Calculated properties

With r2SCAN with HSE06 band edges, we obtain for a S self-interstitial in orthorhombic ZnHgS2 (Pmn21) (in the growth that favours it most) a defect formation energy E^f for a mid-gap Fermi level of 1.66 eV.
With DFT (r2SCAN), we obtain for tetragonal ZrSiS (001) (P4/nmm) (S termination above Zr) a mean of the two principal surface stresses (tension positive) of 2.9 N/m.
With hybrid DFT (HSE06), we obtain for the (100) surface of CaB3O5(OH) (Pna21) (ending in O over H, from the bulk band edges) a conduction band minimum below the vacuum level of 0.7 eV.
Calculations on hexagonal Ru3W (10-11) (P-6m2) (W termination above Ru) with DFT (r2SCAN) yield a work function φ of 4.8 eV.
Calculations on hexagonal FeSc6As2 (10-10) (P-62m) (Sc termination above As) with DFT (r2SCAN) yield a work function φ of 3.2 eV.
With hybrid DFT (HSE06), we obtain for orthorhombic TaGa2SbO8 (010) (Cmmm) (2 O termination above Ga2TaSbO4, from the bulk band edges) a conduction band minimum below the vacuum level of 5.0 eV.
Calculations on hexagonal Rh (10-11) (P63/mmc) (a half-occupied layer of Rh termination above Rh and Rh) with DFT (r2SCAN) yield a mean of the two principal surface stresses (tension positive) of 2.5 N/m.
Calculations on triclinic Ga2MgTeSe3 (001) (P1) (a half-occupied layer of Ga termination above 2 Se, from the bulk band edges) with r2SCAN+rVV10 yield a conduction band minimum below the vacuum level of 4.3 eV.
Calculations on cubic Ga4Pt13Y6 (211) (Im-3m) (2 Pt termination above Pt and, on the other side, 2 Y termination above 2 Pt) with DFT (r2SCAN) yield an average surface energy of 1.68 J m-2 and an average tensile surface stress (τ_11 + τ_22)/2 of 1.2 N/m.
Calculations on Al vacancy in AgAl3As2Se2 (P-4m2) (site 2f at 0.5 0.5 0.26) with r2SCAN with HSE06 band edges yield a triple acceptor level (3-/2-) above E_v of 1.40 eV and a triple acceptor level (3-/2-) below E_c of 0.66 eV.
Calculations on an As dopant on a S site in orthorhombic NdPS (Pnma) (site 4c at 0.48 0.25 0.69, in the growth that favours it most) with r2SCAN with HSE06 band edges yield a defect formation energy E^f for a mid-gap Fermi level of 1.27 eV.
Calculations on trigonal Al2CaGe2 (10-11) (P-3m1) (Al termination above Ge) with DFT (r2SCAN) yield an E_surf of 0.7 J m-2.